Computed values

Compound	System	Theory	Remark	Result
β-Si₃N₄ (0001) with surface densities of 6.0 nm⁻² for NH₂ and 6.0 nm⁻² for NH	Si atom (in a molecule with no bond to the surface; bonded to 3 O and C) of intact adsorbed SiPh(OMe)3, coverage 0.67 × 10¹⁴ cm⁻²	HSE06 ΔSCF on r²SCAN+rVV10 geometries	its lab check passed, but had no case like this	Si 2p3/2 core-level binding energy (CLBE, from the surface's pre-adsorption vacuum level, aligned to one measured peak) 106.64 eV; Si 2p3/2 chemical shift referenced to the substrate's own Si 2p3/2 line 1.96 eV
am-SiO₂ with a surface OH concentration of 4.1 per nm²	surface Si atom (bonded to 3 O, and to O of the adsorbate; 1.6 Å below the adsorbate-free surface's top heavy atom) beside reacted Hf(OiPr)4 (split into C9H21HfO3 (on O) and C3H7O (on Si)), coverage 0.34 × 10¹⁴ cm⁻²	r²SCAN ΔSCF on r²SCAN+rVV10 geometries	its lab check passed, but had no case like this; one small patch, and a learned potential made the glass; the surface is metastable, as it has a lower form; other products may be lower	Si 2p3/2 core-level binding energy (CLBE, from the surface's pre-adsorption vacuum level, aligned to one measured peak) 108.80 eV; Si 2p3/2 chemical shift referenced to the substrate's own Si 2p3/2 line -0.06 eV; initial-state contribution to the substrate-referenced silicon 2p3/2 binding-energy shift -0.04 eV; final-state component of the Si 2p3/2 CLS (referenced to the substrate line) -0.02 eV
Si(100)-(2×1), with one OH and one H on each dimer, and every OH on the same side of the row	surface Si atom (bonded to H and 2 Si, and to O of the adsorbate; 1.5 Å below the adsorbate-free surface's top heavy atom) beside reacted SO2 (inserted into a surface Si-Si bond), coverage 0.85 per nm²	PBEsol ΔSCF on r²SCAN+rVV10 geometries	its lab check passed, but had no case like this; the surface is metastable, as it has a lower form; other products may be lower	Si 2p3/2 core-level binding energy (CLBE, from the surface's pre-adsorption vacuum level, aligned to one measured peak) 104.70 eV; Si 2p3/2 chemical shift referenced to the substrate's own Si 2p3/2 line 0.99 eV